Relaxed structures from a DFT study of O on P's site next to S on P's site in InP (F-43m)

They can include metastable forms, forms that only their symmetry keeps from distorting, and reference structures, such as a clean host or a free molecule. Many lattices were held, and may come from another functional. Learned potentials proposed many of the starting structures, and made any amorphous part.

A supercell with the defect (108 In, 1 O, 106 P and 1 S atoms, charge +1, net moment 1 μB), relaxed in HSE06:
216
Lattice="0 0 17.7201 0 17.7203 0 -17.7203 0 0" pbc="T T T"
In -14.774 2.918 0.039
In -8.869 2.948 0.001
In -17.715 5.906 -0.001
In -11.82 5.901 0.003
In -5.909 5.909 0
In -8.86 8.86 0.002
In -2.949 8.869 0.001
In -17.714 11.847 0.034
In -5.901 11.82 0.003
In -14.762 14.762 0.002
In -2.918 14.774 0.039
In -11.847 17.714 0.034
In -5.906 17.715 -0.001
P -16.248 1.401 1.548
P -10.346 1.469 1.482
P -4.425 1.491 1.481
P -13.299 4.418 1.486
P -7.39 4.43 1.475
P -1.49 4.426 1.481
P -16.245 7.381 1.479
P -10.341 7.38 1.478
P -4.43 7.39 1.475
P -13.289 10.334 1.474
P -7.38 10.341 1.478
P -1.469 10.346 1.482
P -16.235 13.34 1.529
P -10.334 13.289 1.474
P -4.418 13.299 1.487
P -13.34 16.235 1.529
P -7.381 16.245 1.48
P -1.4 16.248 1.548
In -17.679 2.994 2.911
In -14.761 11.808 2.947
In -11.808 14.761 2.947
In -2.994 17.679 2.91
In -11.846 2.917 2.958
In -5.926 2.952 2.953
In -14.77 5.905 2.954
In -8.872 5.899 2.957
In -2.952 5.926 2.953
In -17.715 8.865 2.953
In -11.815 8.86 2.955
In -5.9 8.872 2.957
In -8.859 11.816 2.955
In -2.917 11.845 2.958
In -5.905 14.77 2.954
In -8.866 17.715 2.953
In -17.565 14.881 3.1
In -14.881 17.566 3.1
P -13.339 1.418 4.433
P -7.392 1.476 4.43
S -1.449 1.451 4.431
P -16.246 4.421 4.448
P -10.359 4.41 4.425
P -4.427 4.428 4.412
P -13.294 7.379 4.431
P -7.386 7.386 4.426
P -1.476 7.392 4.43
P -16.241 10.34 4.43
P -10.352 10.352 4.431
P -4.41 10.359 4.425
P -13.325 13.325 4.416
P -7.379 13.295 4.431
P -1.418 13.338 4.434
O -16.182 16.182 4.405
P -10.34 16.241 4.43
P -4.42 16.247 4.448
In -14.864 14.864 5.768
In -17.499 17.501 5.776
In -5.923 -0.001 5.903
In -14.751 2.942 5.912
In -8.869 2.954 5.907
In -2.995 2.996 5.948
In -11.814 5.904 5.905
In -5.911 5.911 5.909
In 0.002 5.924 5.904
In -14.767 8.861 5.904
In -8.868 8.868 5.905
In -2.954 8.869 5.907
In -17.718 11.811 5.91
In -11.838 11.838 5.905
In -5.904 11.815 5.905
In -8.861 14.768 5.904
In -2.941 14.751 5.912
In -11.811 17.718 5.91
P -16.253 1.432 7.32
P -16.244 13.343 7.326
P -13.343 16.244 7.326
P -1.431 16.254 7.319
P -10.34 1.474 7.384
P -4.421 1.459 7.374
P -13.29 4.427 7.383
P -7.384 4.427 7.38
P -1.458 4.422 7.375
P -16.242 7.385 7.384
P -10.34 7.384 7.38
P -4.427 7.384 7.38
P -13.296 10.343 7.377
P -7.384 10.34 7.38
P -1.474 10.34 7.384
P -10.343 13.296 7.377
P -4.427 13.291 7.383
P -7.384 16.242 7.384
In -14.77 -0.002 8.849
In -17.717 2.914 8.838
In -14.77 11.847 8.826
In -11.847 14.77 8.826
In 0.001 14.77 8.848
In -2.913 17.717 8.838
In -11.814 2.952 8.862
In -5.906 2.953 8.859
In -14.768 5.903 8.86
In -8.863 5.908 8.86
In -2.954 5.907 8.86
In -17.718 8.864 8.861
In -11.817 8.864 8.858
In -5.908 8.863 8.86
In -8.863 11.817 8.858
In -2.952 11.814 8.862
In -5.903 14.769 8.859
In -8.864 17.718 8.861
P -13.297 1.472 10.327
P -7.381 1.472 10.333
P -1.47 1.47 10.336
P -16.249 4.411 10.316
P -10.338 4.429 10.337
P -4.427 4.427 10.334
P -13.294 7.383 10.334
P -7.384 7.384 10.336
P -1.472 7.381 10.333
P -10.339 10.339 10.335
P -4.429 10.338 10.337
P -16.239 10.357 10.317
P -13.297 13.297 10.328
P -7.383 13.294 10.334
P -1.472 13.297 10.327
P -16.245 16.245 10.328
P -10.357 16.239 10.317
P -4.41 16.249 10.316
In -14.77 2.949 11.809
In -8.862 2.95 11.815
In -2.951 2.951 11.814
In -17.716 5.899 11.808
In -11.817 5.906 11.815
In -5.908 5.907 11.813
In -14.77 8.868 11.806
In -8.862 8.862 11.813
In -2.95 8.862 11.815
In -17.717 11.818 11.809
In -11.817 11.817 11.809
In -5.906 11.818 11.815
In -14.77 14.769 11.811
In -8.868 14.77 11.806
In -2.949 14.77 11.808
In -17.715 17.715 11.815
In -11.818 17.717 11.809
In -5.899 17.716 11.807
P -16.243 1.474 13.29
P -10.342 1.472 13.292
P -4.428 1.473 13.29
P -13.296 4.424 13.29
P -7.384 4.428 13.29
P -1.473 4.428 13.29
P -16.244 7.383 13.291
P -10.339 7.383 13.289
P -4.428 7.384 13.29
P -13.294 10.34 13.289
P -7.383 10.339 13.289
P -1.472 10.343 13.292
P -16.243 13.293 13.29
P -10.339 13.294 13.289
P -4.424 13.296 13.29
P -13.293 16.243 13.29
P -7.382 16.244 13.291
P -1.474 16.243 13.29
In -11.822 2.947 14.773
In -5.909 2.95 14.765
In -17.716 2.952 14.766
In -14.771 5.897 14.774
In -8.863 5.906 14.767
In -2.95 5.909 14.765
In -17.715 8.869 14.775
In -11.817 8.859 14.765
In -5.906 8.863 14.767
In -14.769 11.815 14.769
In -8.859 11.817 14.765
In -2.947 11.822 14.773
In -17.716 14.77 14.767
In -11.815 14.769 14.769
In -5.896 14.771 14.774
In -14.77 17.716 14.767
In -8.868 17.715 14.775
In -2.952 17.716 14.766
P -7.383 1.474 16.249
P -1.473 1.473 16.243
P -10.342 4.426 16.245
P -4.432 4.432 16.241
P -13.294 7.379 16.245
P -7.384 7.384 16.243
P -1.474 7.383 16.248
P -10.336 10.336 16.242
P -4.427 10.342 16.245
P -13.29 13.29 16.245
P -7.379 13.294 16.245
P -13.302 1.467 16.257
P -16.241 4.406 16.267
P -16.248 10.357 16.264
P -1.467 13.303 16.257
P -16.242 16.242 16.25
P -10.357 16.248 16.264
P -4.405 16.241 16.267
In -0.001 0.002 17.715
In -2.953 2.953 17.703
In -14.769 8.86 17.718
In -11.811 11.812 17.717
In -8.86 14.769 17.718
